DFT results

HSE06 (partly with r²SCAN force constants) + T-matrix and Boltzmann transport run on cubic boron arsenide, Ni_B defect, q = -1, S = 2/2, without phonon–carrier scattering, n_def = 1×10²⁰ cm⁻³ (remark: the same calculation in r2SCAN missed its lab check on dopants that give free carriers; leaves out scattering by the defect's spin or reorientation; from a small supercell, whose images affect the defect strongly; rough, as an atom is too loosely held to be harmonic) finished: lattice thermal conductivity at 300 K with a boundary scattering length of 20 nm = 17.5 W m⁻¹ K⁻¹, lattice thermal conductivity at 300 K with a boundary scattering length of 100 nm = 41.4 W m⁻¹ K⁻¹, lattice thermal conductivity at 300 K with a boundary scattering length of 1000 nm = 66.8 W m⁻¹ K⁻¹
HISS run on an N vacancy near the interface of Si4O5N2 on Si(001), 3.4 Å into the amorphous Si4O5N2 from interface 1, at a site bonded to 3 Si (remark: one site in one model; the same calculation in HSE06 missed its lab check) finished: thermodynamic charge-state transition energy (0/-1) from the top of the silicon valence band = 1.21 eV
RPBE run on Si at the symmetric Σ9 (221)[1-10] tilt GB in Mo (bcc), areal solute density 1.12 atoms/nm² (remark: the same calculation in r2SCAN missed its lab check) finished: lowest segregation energy E_seg,min with respect to the most stable solute site in bulk Mo (negative if bound) = -1.29 eV
PBEsol (partly with r²SCAN force constants) + T-matrix and Boltzmann transport run on indium arsenide (InAs), Sb_As defect, with 1 × 10²⁰ cm⁻³ of charge-neutral defects (remark: the same calculation in r2SCAN missed its lab check; the host's gap nearly or wholly closes in this functional) finished: lattice thermal conductivity κ_L at 200 K = 26.2 W m⁻¹ K⁻¹, lattice thermal conductivity κ_L at 400 K = 12.1 W m⁻¹ K⁻¹, lattice thermal conductivity κ_L at 600 K = 7.52 W m⁻¹ K⁻¹
PBEsol + Boltzmann transport with a constant mean free path run on ZrKS2 (R-3m, #166), cell and coordinates from the r²SCAN meta-GGA (remark: the same calculation in r2SCAN missed its lab check; the lattice has imaginary phonons at 295 K in one or more functionals; so anisotropic that a polycrystal's value can lie far from the mean) finished: weak-field ordinary Hall coefficient at 295 K with the magnetic field along the a axis = -2.99 ×10⁻¹⁰ m³/C, ordinary weak-field Hall coefficient at 295 K with the field along the c axis (negative for electron-like carriers) = -4.28 ×10⁻¹⁰ m³/C, ordinary ⟨R_H⟩ (295 K, B → 0, orientation average) = -3.42 ×10⁻¹⁰ m³/C
r2SCAN meta-GGA run on amorphous In-Zn mixed oxide with a molar In-to-Zn ratio of 2:1, O atom (bonded to 3 In; 1.54 Å from the defect) at interstitial H (charge +1; as a hydroxyl; nearest metals Zn at 2.3 Å, In at 2.6 Å, In at 2.7 Å, In at 2.8 Å and In at 2.8 Å) (remark: not checked against measurements; a learned potential made the glass; without the cell's charged background, about 0.2 eV higher per unit of positive charge; with the core hole its sign may differ) finished: initial-state contribution to the O 1s binding energy shift from the average over O atoms in the defect-free film = 0.09 eV, initial-state O 1s core-level binding energy shift relative to the same atom in the defect-free structure = 0.42 eV
rev-vdW-DF2 run on Cu in place of one Co atom 2.1 Å below the Al/Co-terminated CoAl(110) surface finished: vertical offset of Cu above the highest atoms of the clean substrate = -2.06 Å, off-site relaxation distance of copper = 0.08 Å, shortest d(Cu–Al) = 2.50 Å, shortest d(Cu–Co) = 2.72 Å, Bader charge on Cu = -1.01 e, largest shift in a host atom's position = 0.15 Å
r²SCAN+rVV10 run on wurtzite GaN with compensating vacancies on 4.17% of the cation sites and compensating vacancies on 4.17% of the N sites, stress-free, Ga46N46 cell (remark: not checked against measurements) finished: kt2 (electromechanical coupling) = 1.0 %
HSE06-D3(BJ)//r²SCAN+rVV10 run on F-covered amorphous HfO2 (6.7 F atoms/nm²), ligand transfer F* + Zn(C2H5)2 → C2H5* + ZnF(C2H5), which hands C2H5 to a top Hf atom (originally bonded to 5 F and 1 O), simulation cell with a 1.19 nm² cross-section parallel to the surface (remark: not checked against measurements; one patch of a glass that a learned potential made; the surface is metastable, as it has a lower form) finished: adsorption energy of the unreacted molecule (negative = exothermic) = -1.27 eV, reaction energy ΔE = E(separated products) − E(separated reactants) = 0.98 eV, reaction energy to the adsorbed products, referenced to the separated reactants, excluding desorption = -0.21 eV, desorption energy of the gaseous reaction product = 1.20 eV
DFT (PBEsol) run on rutile-based superlattice of TiO2 and SnO2 layered parallel to the (110) plane, 1 and 3 cation planes in turn, stress-free, space group Pm, the ideal rutile cell's axes a ≤ b, single domain at 0 K and fixed strain (remark: the same calculation in r2SCAN+rVV10 missed its lab check; undoped rutile TiO2 comes out much too soft) finished: smallest eigenvalue of the static dielectric tensor = 17.1, second-largest principal static dielectric constant = 18.0, largest eigenvalue of the static dielectric tensor = 43.7
ωB97M-V/SMD//B3LYP-D4 run on aqueous SiF-Si across the dimer of a nine-atom cage cut from Si(100) and capped with H, reactant state, dash marks the bond to be attacked finished: Si–Si(leaving group) Wiberg bond index = 0.94, intrinsic atomic orbital partial charge on the central silicon atom = 0.60 e, IAO atomic charge on the departing Si atom = 0.01 e, HOMO energy = -8.915 eV, lowest virtual orbital energy ε_L (possibly a diffuse state) = -0.143 eV
r2SCAN meta-GGA run on NiAl (Pm-3m), free-standing 1.21 nm thick (110) film, 6 atomic layers, with 8.6 F atoms/nm² adsorbed in an ordered layer on the top face, 300 K, current along [001] (remark: not checked against measurements) finished: ballistic conductance per unit width for a Fermi level shift of -0.2 eV = 11.8 G₀/nm, ballistic conductance per unit width for a Fermi level shift of -0.1 eV = 12.9 G₀/nm, ballistic conductance per unit width for a Fermi level shift of +0.1 eV = 14.3 G₀/nm, ballistic conductance per unit width for a Fermi level shift of +0.2 eV = 14.5 G₀/nm